{"formula": "cubic HfCo₂", "sg": "Fd3̄m, cubic", "xc": "PBEsol", "density of states within about 0.4 eV of the Fermi level [states/eV per atom]": 1.286}
{"formula": "D019 Ni₃Al", "case": "neutral Al antisite on the Ni site (Al_Ni), 24-atom simulation cell", "xc": "PBEsol", "density of states within about 0.4 eV of the Fermi level [states/eV per atom]": 0.855, "largest spin moment on one atom [μB]": 0.000}
{"formula": "SrPtSb", "sg": "P-6m2", "xc": "optPBE-vdW", "remark": "doubtful", "density of states within about 0.4 eV of the Fermi level [states/eV per atom]": 0.496}
{"formula": "cubic LaAg₅", "sg": "F4̄3m, cubic", "case": "neutral N interstitial defect (Nᵢ), 24-atom simulation cell", "xc": "HISS", "density of states within about 0.4 eV of the Fermi level [states/eV per atom]": 0.374}
{"formula": "TiTa5Ni2", "sg": "P-4m2", "xc": "PBEsol", "density of states within about 0.4 eV of the Fermi level [states/eV per atom]": 0.799, "shear modulus (Hill average) [GPa]": 100.8, "Young's modulus (Hill average) [GPa]": 260.4, "elastic constant C11 [GPa]": 420.2, "elastic constant C12 [GPa]": 103.9, "elastic constant C13 [GPa]": 106.7}
{"formula": "tetragonal Ti₂Ir₂Au", "sg": "P4/mbm, tetragonal", "xc": "HISS", "density of states within about 0.4 eV of the Fermi level [states/eV per atom]": 0.405}
{"formula": "tetragonal NiZnGa", "sg": "P4₂/mmc, tetragonal", "case": "Fe-on-Ni substitution (Fe_Ni), with 12.5% iron", "xc": "r2SCAN", "density of states within about 0.4 eV of the Fermi level [states/eV per atom]": 0.372}
{"formula": "LaPd4Ga", "sg": "Cmmm", "case": "Sn substituting for Ga, 25% Sn", "xc": "TM", "density of states within about 0.4 eV of the Fermi level [states/eV per atom]": 0.396}
{"formula": "hexagonal V₂GaC", "sg": "P6₃/mmc, hexagonal", "case": "Nb-on-Ga substitution (Nb_Ga), 1 out of 8", "xc": "r2SCAN", "density of states within about 0.4 eV of the Fermi level [states/eV per atom]": 0.537}
{"formula": "triclinic Ag₃AuO₄", "sg": "P1̄, triclinic", "xc": "r2SCAN", "density of states within about 0.4 eV of the Fermi level [states/eV per atom]": 0.294, "energy of mixing from AuO and AgO in the C2/c structure [meV/atom]": -5.012}
{"formula": "tetragonal HfTiAuCu", "sg": "P4mm, tetragonal", "xc": "PBEsol", "density of states within about 0.4 eV of the Fermi level [states/eV per atom]": 0.549, "shear modulus (Hill average) [GPa]": 68.40, "Young's modulus (Hill average) [GPa]": 178.3, "elastic constant C11 [GPa]": 202.9, "elastic constant C12 [GPa]": 122.0, "elastic constant C13 [GPa]": 122.5}
{"formula": "orthorhombic LaCuNiGe₂", "sg": "Cmme, orthorhombic", "case": "Si-on-Ge substitution (Si_Ge) (5-fold site), 1 out of 12", "xc": "LDA", "density of states within about 0.4 eV of the Fermi level [states/eV per atom]": 0.460}
{"formula": "orthorhombic Ba₅SbP₂", "sg": "Fmmm, orthorhombic", "case": "neutral Sb-site vacancy (V_Sb), 32-atom simulation cell", "xc": "HSEsol", "density of states within about 0.4 eV of the Fermi level [states/eV per atom]": 0.466}
{"formula": "tetragonal Sr₂Pt₄CuAl₃", "sg": "P4̄m2, tetragonal", "xc": "rev-vdW-DF2", "density of states within about 0.4 eV of the Fermi level [states/eV per atom]": 0.451}
{"formula": "A15 Ta₃Au", "case": "Co-on-Au substitution (Co_Au), 1 out of 8", "xc": "HSE06", "density of states within about 0.4 eV of the Fermi level [states/eV per atom]": 0.864}
{"formula": "tetragonal Ru₃IrNiAl₅", "sg": "P4mm, tetragonal", "xc": "r2SCAN+rVV10", "density of states within about 0.4 eV of the Fermi level [states/eV per atom]": 0.465}